Simulation summary

compound  case  functional  remark  ¹⁷O quadrupole coupling constant (C_Q) [MHz]  asymmetry parameter η of the electric field gradient tensor
amorphous phase of InGaZnO4 (3 K/ps quench)  O atom (bonded to 2 In and 2 Zn at 1.85 to 2.41 Å), quenched structure 5, no defects  r2SCAN  such values missed their lab check; a learned potential made the glass  2.52  0.56